At the HSE06 level, Y4P2Se2S (P-42m) shows a theoretical band gap of 0.64 eV.
At the LDA level, the GaAlAsBi(11-20) surface (R3m) (slab thickness = 8.4 Å) shows an ionization energy of 4.76 eV.